DFT results

When KRb3I4Br2Cl2 (P1, No. 1) is calculated with DFT-PBEsol, the average distance d_avg from K to the 5 nearest atoms is 3.305 Å.